HSE06 ΔSCF on r2SCAN+rVV10 geometries run on hydroxylated m-HfO2(-111) slab with 2.3 singly coordinated and 2.3 bridge-bonded OH groups per nm² of surface, Si atom (bonded to 3 O and C, and to O of the surface) of intact adsorbed (3-aminopropyl)triethoxysilane, θ = 0.76 nm⁻² (remark: not checked against measurements; partly dissociated, with a bond stretched by over 18%; a bond of the surface opens) finished: core-level Si 2p3/2 binding-energy shift (relative to Si bonded to 3 O and C in gaseous APTES) = -0.14 eV
PBEsol ΔSCF on r2SCAN+rVV10 geometries run on bare, unpassivated (0001) surface of the α polymorph of Al2O3, Si atom (bonded to N and 3 C; one of 2 alike) of intact adsorbed SiMe3(NHSiMe3), θ = 0.73 nm⁻² (remark: not checked against measurements) finished: core-level Si 2p3/2 binding-energy shift (relative to Si bonded to N and 3 C in gaseous SiMe3(NHSiMe3)) = 0.35 eV
PBEsol ΔSCF on r2SCAN+rVV10 geometries run on Si(100)-2×1 surface saturated with H–Si–Si–NH2 dimers, all oriented the same way within a row, Si atom (in ClH2Si; bonded to 2 H and Cl, and to N of the surface) of reacted SiH2Cl2 (split into ClH4NSi (with NH2 from the slab, with no bond to the surface) and Cl (on Si)), θ = 0.85 nm⁻² (remark: not checked against measurements; other products may be lower) finished: ΔBE(Si 2p3/2) vs. Si bonded to 2 H and 2 Cl in SiH2Cl2(g) = -2.70 eV
PBEsol ΔSCF on r2SCAN+rVV10 geometries run on Ru(0001), with a full layer of H in fcc hollows, Si atom (in C9H24NO3Si, which has no bond to the surface; bonded to 3 O and C) of reacted (3-aminopropyl)triethoxysilane (turned into C9H24NO3Si (with H from the slab, with no bond to the surface)), coverage 0.63 per nm² (remark: not checked against measurements; other products may be lower; the hole is probably overscreened in this small cell) finished: core-level Si 2p3/2 binding-energy shift (relative to Si bonded to 3 O and C in gaseous APTES, after adding the adsorbate-free surface's work function) = 0.73 eV
r2SCAN ΔSCF on r2SCAN+rVV10 geometries run on bare Ir(111) surface, Si atom (in SiH; bonded to H, and to 3 Ir of the surface) of reacted SiH2I2 (split into SiH (on Ir), H (on Ir) and 2 × I (on Ir)), θ = 0.98 nm⁻² (remark: not checked against measurements; other products may be lower) finished: ΔBE(Si 2p3/2) vs. Si bonded to 2 H and 2 I in SiH2I2(g) after adding Φ of the adsorbate-free surface = -2.90 eV, initial-state component of the Si 2p3/2 chemical shift with respect to silicon bonded to 2 hydrogen and 2 iodine atoms in gaseous SiH2I2, after adding the work function of the surface before adsorption = -0.02 eV, final-state (screening) part of the Si 2p3/2 shift (relative to Si bonded to 2 H and 2 I in gaseous SiH2I2, after adding the adsorbate-free surface's work function) = -2.88 eV
PBEsol ΔSCF on r2SCAN+rVV10 geometries run on (0001) surface of β-Si3N4 with NH2 and NH coverages of 6.0 and 6.0 nm⁻², Si atom (in F2Si; bonded to 2 F, and to N and Si of the surface) of reacted SiF2 (turned into F2H2NSi (with NH2 from the slab, on Si)), θ = 0.67 nm⁻² (remark: not checked against measurements; other products may be lower) finished: Si 2p3/2 CLS relative to Si coordinated to 2 F in an isolated SiF2 molecule = -4.36 eV
r2SCAN ΔSCF on r2SCAN+rVV10 geometries run on bare amorphous InGaZnO4, Si atom (bonded to 3 H and N, and to O of the surface) of intact adsorbed SiH3(NMe2), coverage 0.86 per nm² (remark: not checked against measurements; one small patch, and a learned potential made the glass; at best metastable, as a reacted form is lower) finished: core-level Si 2p3/2 binding-energy shift (relative to Si bonded to 3 H and N in gaseous SiH3(NMe2)) = 0.02 eV, initial-state part of the Si 2p3/2 shift (relative to Si bonded to 3 H and N in gaseous SiH3(NMe2)) = 1.65 eV, final-state (screening) part of the Si 2p3/2 shift (relative to Si bonded to 3 H and N in gaseous SiH3(NMe2)) = -1.63 eV
r2SCAN ΔSCF on r2SCAN+rVV10 geometries run on OH-terminated amorphous SiO2 (4.1 OH nm⁻²), Si atom (in ClH2OSi; bonded to H, O and Cl, and to O of the surface) of the adsorbed product of the step O-SiHCl2* + H2O → O-SiHCl(OH)* + HCl (earlier: SiHCl3 binds at O-H and loses Cl as HCl), θ = 0.69 nm⁻² (remark: not checked against measurements; one small patch, and a learned potential made the glass; the surface is metastable, as it has a lower form; the product may have lower forms) finished: Si 2p3/2 core-electron binding energy shift (ΔCEBE) from Si attached to H and 3 Cl in gaseous SiHCl3 = -1.00 eV, initial-state part of the Si 2p3/2 shift (relative to Si bonded to H and 3 Cl in gaseous SiHCl3) = -0.77 eV, final-state (screening) part of the Si 2p3/2 shift (relative to Si bonded to H and 3 Cl in gaseous SiHCl3) = -0.23 eV
RPBE ΔSCF on r2SCAN+rVV10 geometries run on bare Co(0001) surface, Si atom (bonded to 2 N and 2 C) of intact adsorbed SiMe2(NMe2)2, θ = 1.19 nm⁻² (remark: not checked against measurements; the hole is probably overscreened in this small cell) finished: core-level Si 2p3/2 binding-energy shift (relative to Si bonded to 2 N and 2 C in gaseous SiMe2(NMe2)2, after adding the adsorbate-free surface's work function) = 0.72 eV
RPBE ΔSCF on r2SCAN+rVV10 geometries run on bare Mo(110) surface, Si atom (in C4H12NSi; bonded to N and 2 C, and to 2 Mo of the surface) of reacted SiMe3(NMe2) (split into C4H12NSi (on Mo) and CH3 (on Mo)), θ = 0.89 nm⁻² (remark: not checked against measurements; other products may be lower) finished: core-level Si 2p3/2 binding-energy shift (relative to Si bonded to N and 3 C in gaseous SiMe3(NMe2), after adding the adsorbate-free surface's work function) = -1.03 eV
r2SCAN ΔSCF on r2SCAN+rVV10 geometries run on bare RuAl(110) surface, Si atom (bonded to 4 F, and to 2 Ru of the surface) of intact adsorbed SiF4, θ = 1.00 nm⁻² (remark: not checked against measurements; partly dissociated, with a bond stretched by over 18%; at best metastable, as a reacted form is lower) finished: silicon 2p3/2 core-electron binding energy shift (ΔCEBE) from Si bonded to 4 F in gaseous SiF4, after addition of the work function of the surface without adsorbate = -5.25 eV, initial-state contribution to ΔCEBE(Si 2p3/2) w.r.t. Si bonded to 4 F in an isolated SiF4 molecule, with the work function φ of the adsorbate-free slab added = -1.17 eV, relaxation contribution to the Si 2p3/2 chemical shift relative to Si bonded to 4 F in the free SiF4 molecule, after addition of the adsorbate-free substrate's work function = -4.08 eV
r2SCAN ΔSCF on r2SCAN+rVV10 geometries run on bare TiSi2 (001) substrate (C54 phase), Si atom (bonded to 2 H and 2 Cl, and to Ti and 2 Si of the surface) of intact adsorbed SiH2Cl2, θ = 0.64 nm⁻² (remark: not checked against measurements; the thin slab distorts; the surface is metastable, as it has a lower form; at best metastable, as a reacted form is lower) finished: ΔBE(Si 2p3/2) vs. Si bonded to 2 H and 2 Cl in SiH2Cl2(g) after adding Φ of the adsorbate-free surface = -4.06 eV, initial-state component of the Si 2p3/2 chemical shift with respect to silicon bonded to 2 hydrogen and 2 chlorine atoms in gaseous SiH2Cl2, after adding the work function of the surface before adsorption = -0.74 eV, final-state (screening) part of the Si 2p3/2 shift (relative to Si bonded to 2 H and 2 Cl in gaseous SiH2Cl2, after adding the adsorbate-free surface's work function) = -3.32 eV